Computed values

* Sc6HfAl in P4/mmm, No. 123: DFT-r2SCAN ρλ product along the least favorable axis 31.3 ×10⁻¹⁶ Ω m²
* Ca3Ir in Pnma, No. 62: DFT-r2SCAN ρλ product along the least favorable axis 37.6 ×10⁻¹⁶ Ω m²
* La5CuPb3 in P63/mcm, No. 193: DFT-r2SCAN ρλ product along the least favorable axis 83.2 ×10⁻¹⁶ Ω m², current spin polarization 68 %
* AgPd2Te2 in C2/m, No. 12: DFT-r2SCAN ρλ product along the least favorable axis 11.6 ×10⁻¹⁶ Ω m²
* Ti3Rh6Al in P21/m, No. 11: DFT-r2SCAN ρλ product along the least favorable axis 33.0 ×10⁻¹⁶ Ω m²
* SmCuP2 in I4/mmm, No. 139: DFT-r2SCAN ρλ product along the least favorable axis 244 ×10⁻¹⁶ Ω m²
* Co3Pt5 in P4/mmm, No. 123: DFT-r2SCAN ρλ product along the least favorable axis 16.0 ×10⁻¹⁶ Ω m², current spin polarization 42 %
* NbV8Mo3 in P3m1: DFT-r2SCAN ρλ product along the least favorable axis 20.9 ×10⁻¹⁶ Ω m²
* La2Pt3 in Immm, No. 71: DFT-r2SCAN ρλ product along the least favorable axis 24.6 ×10⁻¹⁶ Ω m²
* ZrAuZn11 in C2/m: DFT-r2SCAN ρλ product along the least favorable axis 25.4 ×10⁻¹⁶ Ω m²
* La4NiZn in P21/m: DFT-r2SCAN ρλ product along the least favorable axis 24.9 ×10⁻¹⁶ Ω m², current spin polarization 1 %
* Ca3RhZn3 in C2/m, No. 12: DFT-r2SCAN ρλ product along the least favorable axis 30.1 ×10⁻¹⁶ Ω m²
* Sr3Au3Ga in C2/m, No. 12: DFT-r2SCAN ρλ product along the least favorable axis 45.4 ×10⁻¹⁶ Ω m²
* CaAl in Cmcm, No. 63: DFT-r2SCAN ρλ product along the least favorable axis 26.2 ×10⁻¹⁶ Ω m²
* Zr3NiPd3As4 in Pm, No. 6: DFT-r2SCAN ρλ product along the least favorable axis 213 ×10⁻¹⁶ Ω m²
* Mg2Co3Si in R-3m, No. 166: DFT-r2SCAN ρλ product along the least favorable axis 17.0 ×10⁻¹⁶ Ω m²